DFT results

Crystal, Method, Remark, Hole barrier from the lower sheet into the upper [eV]
BN/BiClTe van der Waals heterostructure, r²SCAN+rVV10 with HSE06 band edges, this method failed a lab check: barrier for holes, 0.773
BiClTe/SnSb2Te4 van der Waals heterostructure, r²SCAN+rVV10 with HSE06 band edges, this method failed a lab check: barrier for holes, 0.956
MoS2/BiClTe van der Waals heterostructure, r²SCAN+rVV10 with HSE06 band edges, this method failed a lab check: barrier for holes, 0.246
PbFI/phosphorene van der Waals heterostructure, r²SCAN+rVV10 with HSE06 band edges, this method failed a lab check: barrier for holes, 1.59
WSe2/MoSeTe van der Waals heterostructure, r²SCAN+rVV10 with HSE06 band edges, this method failed a lab check: barrier for holes, 0.212
CdBr2/MoSTe van der Waals heterostructure, r²SCAN+rVV10 with HSE06 band edges, this method failed a lab check: barrier for holes, 3.18
In2Se3-tet on phosphorene, r²SCAN+rVV10 with HSE06 band edges, this method failed a lab check: barrier for holes, 0.113
MoSeTe on MoTe2, r²SCAN+rVV10 with HSE06 band edges, this method failed a lab check: barrier for holes, -0.0518
ZrNI on ZrNBr, r²SCAN+rVV10 with HSE06 band edges, this method failed a lab check: barrier for holes, -1.64
PtSSe/HgI2 van der Waals heterostructure, r²SCAN+rVV10 with HSE06 band edges, this method failed a lab check: barrier for holes, -0.443
ZrNI/ZrNCl van der Waals heterostructure, r²SCAN+rVV10 with HSE06 band edges, this method failed a lab check: barrier for holes, -2.06
InSe/WSe2 van der Waals heterostructure, r²SCAN+rVV10 with HSE06 band edges, this method failed a lab check: barrier for holes, 1.19
ZrSeS/WSe2 van der Waals heterostructure, r²SCAN+rVV10 with HSE06 band edges, this method failed a lab check: barrier for holes, 0.972
TiNBr/PbFI van der Waals heterostructure, r²SCAN+rVV10 with HSE06 band edges, this method failed a lab check: barrier for holes, -0.0202
WTe2 on Mo0.75W0.25S2, r²SCAN+rVV10 with HSE06 band edges, this method failed a lab check: barrier for holes, -1.36
Mg(OH)2/SnS van der Waals heterostructure, r²SCAN+rVV10 with HSE06 band edges, this method failed a lab check: barrier for holes, 0.731
CH/In2Se3-tet van der Waals heterostructure, r²SCAN+rVV10 with HSE06 band edges, this method failed a lab check: barrier for holes, -0.111
MoTeSe/Mo0.5W0.5Se2 van der Waals heterostructure, r²SCAN+rVV10 with HSE06 band edges, this method failed a lab check: barrier for holes, 0.314
BiOCl/MoSeTe van der Waals heterostructure, r²SCAN+rVV10 with HSE06 band edges, this method failed a lab check: barrier for holes, 3.20
PbO/ZrS2 van der Waals heterostructure, r²SCAN+rVV10 with HSE06 band edges, "unreliable, as it has next to no gap; this method failed a lab check: barrier for holes", -1.15
WSeTe/WSe2 van der Waals heterostructure, r²SCAN+rVV10 with HSE06 band edges, this method failed a lab check: barrier for holes, -0.539
WSi2N4 on SnSe2, r²SCAN+rVV10 with HSE06 band edges, "unreliable, as it has next to no gap; this method failed a lab check: barrier for holes", -0.788
PtTeS/PtS2 van der Waals heterostructure, r²SCAN+rVV10 with HSE06 band edges, this method failed a lab check: barrier for holes, -0.471
ZrS2/HfNBr van der Waals heterostructure, r²SCAN+rVV10 with HSE06 band edges, this method failed a lab check: barrier for holes, 0.0174
arsenene/Bi2Te3 van der Waals heterostructure, r²SCAN+rVV10 with HSE06 band edges, this method failed a lab check: barrier for holes, 0.0651
GeBi2Te4/PtSTe van der Waals heterostructure, r²SCAN+rVV10 with HSE06 band edges, this method failed a lab check: barrier for holes, 0.306
GaS/MgAl2Se4 van der Waals heterostructure, r²SCAN+rVV10 with HSE06 band edges, this method failed a lab check: barrier for holes, 1.42
WTe2/MoSi2N4 van der Waals heterostructure, r²SCAN+rVV10 with HSE06 band edges, this method failed a lab check: barrier for holes, -1.31
YOBr/HfS3 van der Waals heterostructure, r²SCAN+rVV10 with HSE06 band edges, this method failed a lab check: barrier for holes, 1.48
HfNI/BiClTe van der Waals heterostructure, r²SCAN+rVV10 with HSE06 band edges, this method failed a lab check: barrier for holes, -0.720
AlOCl/GaS van der Waals heterostructure, r²SCAN+rVV10 with HSE06 band edges, this method failed a lab check: barrier for holes, 2.10
ZrSSe/Mo0.5W0.5Se2 van der Waals heterostructure, r²SCAN+rVV10 with HSE06 band edges, this method failed a lab check: barrier for holes, 0.831